DFT results

| crystal | space group | case | theory | remark | substitution energy [eV] |
|---|---|---|---|---|---|
| Ag1 C1 Cd2 Cl1 | Pm, No. 6 | Hg_Ag center, 1 out of 6 | SevenNet-0 (machine-learned potential) | doubtful | -0.10 |